First-principles data

Formula, Symmetry, Theory, Shortest center-to-vertex distance in the Cd coordination polyhedron [Å], Maximum distance from Cd to its first-shell neighbors [Å]
Cd₂Pb₄Se₃Te₃, "Cm, no. 8", HSE06, 2.833, 3.176
Zn₃Cd₃S₂Se₄, "Pm, no. 6", r2SCAN, 2.542, 2.649
CdPb₃SeTe₃, "Cm, no. 8", r2SCAN, 2.777, 3.783
Hg₂Cd₂S₃Se, "Pm, no. 6", HSE06, 2.552, 2.654